Within GGA-PBE, CoAgCuAl [I-4m2] (+2% biaxial strain in the (001) plane) is found to have a density of states within about 0.4 eV of the Fermi level of 0.844 states/eV per atom and a largest spin moment on one atom of 1.118 μB.